r²SCAN with spin-orbit coupling predicts that stannite-type ZnCu₂GeS₄ has a Rashba-like share of the spin pattern at the bottom of the conduction band (r2SCAN meta-GGA) of 0.00 %, a proportion of conduction band edge spin polarization along one axis, r2SCAN meta-GGA of 50 %, an overall weight of one spin axis in the CB-edge spin texture with the r2SCAN meta-GGA of 50 % and a valley splitting Δ_v of the valence band edge at the r²SCAN level of 0.000 meV. r²SCAN with spin-orbit coupling gives In₂Se₂S [#160] a Rashba-like share of the spin pattern at the bottom of the conduction band (r2SCAN meta-GGA) of 100 %, a proportion of conduction band edge spin polarization along one axis, r2SCAN meta-GGA of 50 %, an overall weight of one spin axis in the CB-edge spin texture with the r2SCAN meta-GGA of 50 % and a valley splitting Δ_v of the valence band edge at the r²SCAN level of 0.000 meV. r²SCAN with spin-orbit coupling gives LuBi24Ga7O48 [Cm] a Rashba-like share of the spin pattern at the bottom of the conduction band (r2SCAN meta-GGA) of 54 %, a proportion of conduction band edge spin polarization along one axis, r2SCAN meta-GGA of 98 %, an overall weight of one spin axis in the CB-edge spin texture with the r2SCAN meta-GGA of 97 % and a valley splitting Δ_v of the valence band edge at the r²SCAN level of 0.000 meV.